1. Ga7AlAs8 (F-43m), Ir on Ga's site, an ordered alloy, on the 4a site with 4 As neighbours at a mean 2.46 Å, with the pure elements as reservoirs: r2SCAN with HSE06 band edges (remark: not checked against measurements) formation energy for EF in the middle of the band gap 2.44 eV, defect charge state q (EF at midgap) 0.00 e
2. the reactant complex of the gas-phase protolysis Mo(OH)Cl4 + H2O → Mo(OH)2Cl3 + HCl, doublet: PBE0-D3(BJ)//ωB97X-D3(BJ) (remark: not checked against measurements) relative enthalpy at 298 K (vs. separated reactants) -52.3 kJ/mol
3. the reaction CHCHCHCCH* + O* → CHCCHCHC* + OH* on Cu(111): optB88-vdW//rev-vdW-DF2 (remark: not checked against measurements) ΔE of reaction with adsorbates at infinite separation -0.07 eV
4. ordered Hf0.5Zr0.5O2 (P-1), P at the O position, an ordered alloy, on the 2i site with 1 Hf + 2 Zr + 1 O neighbours at a mean 2.20 Å: DD-RSH-CAM r_min(P–O), charge state q = +7 1.51 Å, P off-site displacement, q = +7 2.17 Å
5. reaction Ru(chd)(CO)3* → Ru(cyclo[CH2CHCHCHCHCH])(CO)3* + H* on Ru(10-11), chd: 1,3-cyclohexadiene: harmonic transition-state theory on optB88-vdW//rev-vdW-DF2 (remark: the same calculation in rev-vdW-DF2 missed its lab check on barriers; an adsorbate's ring lies on the surface, and has nearly left its metal) log10 kb (s⁻¹ per site, unit coverages) at 300 °C 2.8
6. the product complex of the gas-phase ligand exchange MoO(CH3)3Cl + Al(CH3)3 → MoO(CH3)4 + Al(CH3)2Cl, singlet: r2SCAN-D4//ωB97X-D3(BJ) (ωB97X-V for some structures) (remark: not checked against measurements) relative enthalpy at 298 K (vs. separated reactants) -114.9 kJ/mol
7. hexagonal boron nitride, complex of O at the N position and O at the N position, at the measured lattice, charge 0, atom: O with 2 B at 1.38 Å, part of the defect: HSE06 ΔSCF on r2SCAN geometries (remark: such values missed their lab check) O 1s binding energy minus that of oxygen substituting for nitrogen in charge state +1 -3.85 eV
8. amorphous phase of In-Ga-Zn-O with 1:3:2 cation stoichiometry, Ga atom (bonded to 4 O; 3.40 Å from the defect) at an O vacancy with one H 3.9 Å away (charge -1; as H on metal; the missing O was bonded to 2 Ga and 1 Zn; the metals nearest to the vacant site are Zn at 1.2 Å, Ga at 1.8 Å, Ga at 2.2 Å, Zn at 3.1 Å and Zn at 3.6 Å): DFT-r2SCAN (remark: not checked against measurements; a learned potential made the glass; metals trap two of the electrons, and in HSE06 such forms are almost never as stable as charge +1; includes a lasting rearrangement of the glass; without the cell's charged background, about 0.2 eV higher per unit of positive charge; with the core hole its sign may differ) Ga 1s binding energy shift without final-state effects, relative to the Ga average in the defect-free film 0.20 eV, initial-state Ga 1s core-level binding energy shift relative to the same atom in the defect-free structure 0.45 eV
9. cleavage of Si–P in Si(OH)3–PH2 by HF2⁻ (aq.), phosphorus-doped Si cluster model, 3 further explicit waters, etchant at 1 mol/L, associative path: DLPNO-CCSD(T)/CBS//B3LYP-D4 plus ωB97M-V/SMD solvation (remark: this method missed its lab check) Gibbs free energy barrier at 25 °C (largest rise from the reactants or any preceding minimum) 47.9 kJ/mol, log10 of the per-bond transition state theory rate in s⁻¹ at 25 °C in 1 M etchant 4.4
10. H at the symmetric Σ5 (210)[001] tilt GB in W (bcc), 1.11 solute atoms per nm²: DFT-r2SCAN (remark: this method missed its lab check) minimum segregation energy over all sites, relative to the most stable bulk W site (negative if bound) -1.03 eV
11. amorphous In-Zn oxide (In:Zn = 1:2), In atom (bonded to 5 O; 3.36 Å from the defect) at an O vacancy (charge +2; the missing O was bonded to 2 In and 2 Zn; nearest metals Zn at 2.2 Å, In at 2.5 Å, In at 2.6 Å, Zn at 2.7 Å and Zn at 3.1 Å): HSE06 on r2SCAN geometries (remark: such values missed their lab check, which had only other elements; a learned potential made the glass) C_Q(¹¹⁵In) -148 MHz
12. atomic H adsorbate on the Si termination of NbSi2(10-12) after preadsorption of F to an areal density of 7.8 atoms/nm², 1.53 nm² cell: rev-vdW-DF2 (remark: the surface itself rearranges; the layer has a lower arrangement that the search missed) net Bader charge of the adsorbate -0.58 e, change in surface work function after adsorption 0.01 eV, maximum harmonic vibrational wavenumber of the adsorbate 1513 cm-1
13. gas-phase adduct of SiF4 with (CH3)3CNH2 preceding protonolysis to SiF3NHC(CH3)3 and HF, singlet: ωB97X-D3(BJ) Si-F internuclear distance for the bond broken in going from reactants to products 1.61 Å, Si–F Mayer BO (bond cleaved in the reaction) 1.06, H-N internuclear distance for the bond broken in going from reactants to products 1.02 Å, H–N Mayer BO (bond cleaved in the reaction) 0.95, r(Si–N) for the bond made in the reaction 2.08 Å, MBO of the Si–N bond that forms in the reaction 0.62
14. cubic yttrium(III) oxide, complex of N at the O position and N at the O position, charge +1, spin 1/2, about C2 symmetry, nucleus: O with 4 Y at 2.21 to 2.34 Å, 3.07 Å from the atom with the most spin, mean of 2 alike: r2SCAN on HSE06 geometries ¹⁷O nuclear quadrupole coupling e²Qq/h 0.65 MHz, spin density integrated over the atom's Voronoi cell -0.001 electrons
15. diamond (carbon), complex of a substitutional Mg dopant and an interstitial H atom, charge +1, spin 1, about C3v symmetry, nucleus: C with 1 H at 1.01 Å and 3 C at 1.51 Å, 2.94 Å from the atom with the most spin: DD-PBE0 on HSE06 geometries isotropic HFCC for ¹³C -7.26 MHz, axial component b of the carbon-13 hyperfine tensor (A∥ = a + 2b) -0.39 MHz, spin density integrated over the atom's Voronoi cell -0.003 electrons
16. reaction TiCl4* → TiCl3* + Cl* on Al-terminated γ-TiAl(110) precovered with 3.7 CH3CH(CH2)CH3 per nm², 1.37 nm² cell: rev-vdW-DF2 (remark: this method missed its lab check on clean surfaces' barriers; the barrier may be too high, as the path starts above the reactants' lowest state; the surface itself rearranges; the layer rearranges into a higher form than its reference, and a lower one may exist; may include a further rebuilding of the surface; any barrier to entering the layer is left out) apparent activation barrier, referenced to the gas-phase reactant -0.33 eV